DFT results

Task: estimate the rev-vdW-DF2 result for S on the Cl site in Fe2AsCl [P4mm, #99] (12.5% S).
Answer: electronic DOS in a window of about ±0.4 eV centered on the Fermi energy 0.594 states/eV per atom, spin polarization near EF -0.84 %, net μ_spin per cell 34.6 μB and maximum site-projected spin moment 2.271 μB